With r²SCAN, we obtain for an O atom (bonded to 2 In and 1 Ga; to 2 In, 1 Ga and 1 Zn without the defect; 1.62 Å from the defect) at interstitial H (charge -1; as a hydroxyl; nearest metals Zn at 2.1 Å, Zn at 2.3 Å, Zn at 2.4 Å, In at 2.5 Å and In at 2.7 Å) in In-Ga-Zn oxide (amorphous, 2:1:3 metal atomic ratio) (remark: such values missed their lab check; a learned potential made the glass; the structure isn't a minimum in HSE06; metals trap two of the electrons, and in HSE06 such forms are almost never as stable as charge +1; includes a lasting rearrangement of the glass) an oxygen-17 quadrupolar coupling C_Q of -3.82 MHz and a quadrupolar asymmetry parameter η_Q of 0.63.

With HSE06 on r2SCAN geometries, we obtain for an O atom (bonded to 4 Zn; 2.92 Å from the defect) at interstitial H (charge -1; as a hydroxyl; nearest metals Zn at 2.3 Å, Zn at 2.4 Å, Ga at 2.6 Å, Zn at 2.9 Å and Ga at 2.9 Å) in amorphous Ga-Zn-O with Ga:Zn = 1:1 (remark: such values missed their lab check; a learned potential made the glass; metals trap two of the electrons; includes a lasting rearrangement of the glass) an oxygen-17 quadrupolar coupling C_Q of -1.62 MHz.

Calculations on an O atom (bonded to 4 Ga; 3.94 Å from the defect) at an O vacancy holding one H (charge +1; as H on metal; the missing O was bonded to 2 Ga and 1 Zn; nearest metals Ga at 1.7 Å, Ga at 2.2 Å, Zn at 2.7 Å, Ga at 2.9 Å and Ga at 3.5 Å) in In-Ga-Zn oxide (amorphous, 1:4:1 metal atomic ratio) with r²SCAN (remark: such values missed their lab check; a learned potential made the glass) yield an oxygen-17 quadrupolar coupling C_Q of 1.75 MHz and a quadrupolar asymmetry parameter η_Q of 0.16.

Calculations on an O atom (bonded to 3 Ga; 2.84 Å from the defect) at an O vacancy holding two H (charge 0; as two H on metals; the missing O was bonded to 3 Ga; nearest metals Ga at 1.8 Å, Ga at 2.1 Å, Ga at 2.2 Å, Zn at 3.4 Å and Ga at 3.5 Å) in amorphous Ga-Zn oxide (Ga:Zn = 2:1) with HSE06 on r2SCAN geometries (remark: such values missed their lab check; a learned potential made the glass) yield an oxygen-17 quadrupolar coupling C_Q of 5.58 MHz.

Calculations on an O atom (bonded to 3 Ga at 1.82 to 1.94 Å) in amorphous In-Ga-O with In:Ga = 1:5 (defect-free, melt-quenched sample 4) with r2SCAN with semicore states (remark: such values missed their lab check; a learned potential made the glass) yield an oxygen-17 quadrupolar coupling C_Q of 4.27 MHz.

Calculations on an O atom (bonded to 3 Ga; 2.63 Å from the defect) at an O vacancy (charge +2; the missing O was bonded to 3 Ga; nearest metals Ga at 1.5 Å, Ga at 2.0 Å, Ga at 2.8 Å, Ga at 3.0 Å and Ga at 3.4 Å) in amorphous Ga-Zn oxide (Ga:Zn = 5:1) with LAK on r2SCAN geometries (remark: such values missed their lab check; a learned potential made the glass) yield an oxygen-17 quadrupolar coupling C_Q of 4.43 MHz.

Calculations on an O atom (bonded to 2 In and 1 Zn; 2.75 Å from the defect) at interstitial H (charge -1; as H on metal; nearest metals Zn at 1.7 Å, In at 2.1 Å, In at 2.2 Å, In at 3.0 Å and In at 3.0 Å) in amorphous In-Zn-O with In:Zn = 2:1 with LAK on r2SCAN geometries (remark: such values missed their lab check; a learned potential made the glass; usually not the lowest form at this charge) yield an oxygen-17 quadrupolar coupling C_Q of 4.41 MHz.

With r²SCAN, we obtain for an O atom (bonded to 3 In; 2.64 Å from the defect) at an O vacancy holding one H (charge -1; as H on metal; the missing O was bonded to 3 In and 1 Ga; nearest metals In at 1.9 Å, Ga at 2.1 Å, In at 2.1 Å, In at 2.6 Å and In at 3.3 Å) in amorphous In-Ga-O with In:Ga = 2:1 (remark: such values missed their lab check; a learned potential made the glass; the structure isn't a minimum in HSE06; it may ionize in a larger cell; metals trap two of the electrons, and in HSE06 such forms are almost never as stable as charge +1) an oxygen-17 quadrupolar coupling C_Q of 4.30 MHz and a quadrupolar asymmetry parameter η_Q of 0.43.

With HSE06 on r2SCAN geometries, we obtain for an O atom (bonded to 3 In; 1.79 Å from the defect) at interstitial H (charge +1; as a hydroxyl; nearest metals In at 2.6 Å, In at 2.7 Å, In at 2.8 Å, In at 2.9 Å and In at 3.1 Å) in amorphous In-Zn-O with In:Zn = 5:1 (remark: such values missed their lab check; a learned potential made the glass) an oxygen-17 quadrupolar coupling C_Q of 3.88 MHz.

Calculations on an O atom (bonded to 2 In and 1 Ga; 3.32 Å from the defect) at an O vacancy (charge 0; the missing O was bonded to 1 In and 2 Ga; nearest metals Ga at 1.5 Å, Ga at 1.7 Å, In at 2.7 Å, Ga at 3.3 Å and Zn at 3.6 Å) in In-Ga-Zn oxide (amorphous, 3:2:1 metal atomic ratio) with r²SCAN (remark: such values missed their lab check; a learned potential made the glass) yield an oxygen-17 quadrupolar coupling C_Q of 5.49 MHz and a quadrupolar asymmetry parameter η_Q of 0.21.

With HSE06 on r2SCAN geometries, we obtain for an O atom (bonded to 4 In; to 3 In without the defect; 2.68 Å from the defect) at interstitial H (charge -1; as a hydroxyl; nearest metals In at 2.5 Å, In at 2.6 Å, In at 2.8 Å, In at 2.8 Å and In at 3.0 Å) in glassy In2O3 (remark: such values missed their lab check; a learned potential made the glass; it may ionize in a larger cell; metals trap two of the electrons, and in HSE06 such forms are almost never as stable as charge +1; includes a lasting rearrangement of the glass) an oxygen-17 quadrupolar coupling C_Q of 2.30 MHz.

With r²SCAN, we obtain for an O atom (bonded to 3 In and 1 Zn; to 2 In and 1 Zn without the defect; 3.98 Å from the defect) at interstitial H (charge +1; as a hydroxyl; nearest metals Ga at 2.4 Å, In at 2.5 Å, Ga at 2.5 Å, Ga at 2.8 Å and Ga at 3.0 Å) in amorphous In-Ga-Zn oxide (In:Ga:Zn = 2:3:1) (remark: such values missed their lab check; a learned potential made the glass; includes a lasting rearrangement of the glass) an oxygen-17 quadrupolar coupling C_Q of -2.16 MHz and a quadrupolar asymmetry parameter η_Q of 0.67.

With HSE06 on r2SCAN geometries, we obtain for an O atom (bonded to 2 In and 1 Ga; 2.82 Å from the defect) at interstitial H (charge -1; as a hydroxyl; nearest metals Ga at 2.4 Å, In at 2.7 Å, In at 2.7 Å, In at 2.9 Å and In at 3.1 Å) in amorphous In-Ga-Zn oxide (In:Ga:Zn = 4:1:1) (remark: such values missed their lab check; a learned potential made the glass; metals trap two of the electrons, and in HSE06 such forms are almost never as stable as charge +1; includes a lasting rearrangement of the glass) an oxygen-17 quadrupolar coupling C_Q of 5.43 MHz.

Calculations on an O atom (bonded to 1 In and 2 Ga at 1.88 to 2.08 Å) in amorphous In-Ga oxide (In:Ga = 1:2) (defect-free, quenched sample 8) with r2SCAN with semicore states (remark: such values missed their lab check; a learned potential made the glass) yield an oxygen-17 quadrupolar coupling C_Q of 4.74 MHz.

Calculations on an O atom (bonded to 4 Zn at 1.91 to 2.03 Å) in amorphous Ga-Zn-O with Ga:Zn = 1:5 (defect-free, melt-quenched sample 3) with LAK on r2SCAN geometries (remark: such values missed their lab check; a learned potential made the glass; the sign means little, as η is near 1) yield an oxygen-17 quadrupolar coupling C_Q of 2.07 MHz.

Calculations on an O atom (neighbours Ga at 1.89 Å (which has 4 O), Zn at 2.00 Å (4 O), Zn at 2.04 Å (3 O), Zn at 2.11 Å (5 O); 2.8 Å from the defect) at an O vacancy (charge +2; the missing O was bonded to 1 Ga and 3 Zn; nearest metals Zn at 2.1 Å, Zn at 2.3 Å, Zn at 2.5 Å, Ga at 3.1 Å and Zn at 3.3 Å) in amorphous Ga-Zn-O with Ga:Zn = 1:2 with HSE06 on r2SCAN geometries (remark: such values missed their lab check; a learned potential made the glass; includes a lasting rearrangement of the glass) yield an oxygen-17 quadrupolar coupling C_Q of -4.44 MHz and a quadrupolar asymmetry parameter η_Q of 0.42.

With LAK on r2SCAN geometries, we obtain for an O atom (bonded to 3 Ga; 2.70 Å from the defect) at an O vacancy (charge 0; the missing O was bonded to 3 Ga; nearest metals Ga at 1.6 Å, Ga at 1.8 Å, Ga at 2.1 Å, Ga at 3.1 Å and Ga at 3.3 Å) in glassy Ga2O3 (remark: such values missed their lab check; a learned potential made the glass) an oxygen-17 quadrupolar coupling C_Q of 5.55 MHz.

Calculations on an O atom (bonded to 1 Ga and 2 Zn; to 1 In, 1 Ga and 2 Zn without the defect; 3.80 Å from the defect) at an O vacancy holding one H (charge -1; as H on metal; the missing O was bonded to 2 In, 1 Ga and 1 Zn; nearest metals Ga at 2.1 Å, In at 2.2 Å, Zn at 2.2 Å, In at 2.4 Å and Zn at 3.2 Å) in In-Ga-Zn oxide (amorphous, 1:3:2 metal atomic ratio) with HSE06 on r2SCAN geometries (remark: such values missed their lab check; a learned potential made the glass; it may ionize in a larger cell; metals trap two of the electrons, and in HSE06 such forms are almost never as stable as charge +1) yield an oxygen-17 quadrupolar coupling C_Q of 2.23 MHz.

With r2SCAN with semicore states, we obtain for an O atom (bonded to 2 In and 2 Ga at 1.90 to 2.34 Å) in amorphous In-Ga-O with In:Ga = 1:1 (defect-free, melt-quenched sample 6) (remark: such values missed their lab check; a learned potential made the glass) an oxygen-17 quadrupolar coupling C_Q of 4.51 MHz.

With LAK on r2SCAN geometries, we obtain for an O atom (bonded to 2 In and 1 Zn; to 3 In and 1 Zn without the defect; 3.06 Å from the defect) at interstitial H (charge -1; as a hydroxyl; nearest metals In at 2.5 Å, In at 2.6 Å, In at 2.6 Å, Ga at 2.7 Å and Zn at 3.0 Å) in In-Ga-Zn oxide (amorphous, 5:1:3 metal atomic ratio) (remark: such values missed their lab check; a learned potential made the glass; it may ionize in a larger cell; metals trap two of the electrons, and in HSE06 such forms are almost never as stable as charge +1; the sign means little, as η is near 1) an oxygen-17 quadrupolar coupling C_Q of -2.26 MHz.

With HSE06 on r2SCAN geometries, we obtain for an O atom (neighbours Zn at 1.87 Å (which has 4 O), Zn at 2.06 Å (4 O), In at 2.17 Å (6 O), Zn at 2.18 Å (4 O); 2.55 Å from the defect) at interstitial H (charge -1; as H on metal; nearest metals Zn at 1.6 Å, Zn at 1.7 Å, In at 2.8 Å, Zn at 2.8 Å and Zn at 3.3 Å) in amorphous In-Zn-O with In:Zn = 1:2 (remark: such values missed their lab check; a learned potential made the glass; usually not the lowest form at this charge) an oxygen-17 quadrupolar coupling C_Q of 4.94 MHz and a quadrupolar asymmetry parameter η_Q of 0.62.

Calculations on an O atom (bonded to 1 In and 3 Zn; 3.45 Å from the defect) at an O vacancy (charge 0; the missing O was bonded to 3 In and 1 Zn; nearest metals In at 2.1 Å, In at 2.1 Å, Zn at 2.6 Å, In at 2.9 Å and Zn at 3.7 Å) in In-Ga-Zn oxide (amorphous, 10:1:1 metal atomic ratio) with r²SCAN (remark: such values missed their lab check; a learned potential made the glass) yield an oxygen-17 quadrupolar coupling C_Q of -2.27 MHz and a quadrupolar asymmetry parameter η_Q of 0.58.

Calculations on an O atom (bonded to 3 In and 1 Ga; 3.31 Å from the defect) at an O vacancy holding two H (charge 0; as two H on metals; the missing O was bonded to 1 In and 2 Zn; nearest metals Zn at 2.0 Å, In at 2.0 Å, Zn at 2.3 Å, In at 3.2 Å and Ga at 3.5 Å) in In-Ga-Zn oxide (amorphous, 3:1:2 metal atomic ratio) with LAK on r2SCAN geometries (remark: such values missed their lab check; a learned potential made the glass) yield an oxygen-17 quadrupolar coupling C_Q of -1.23 MHz.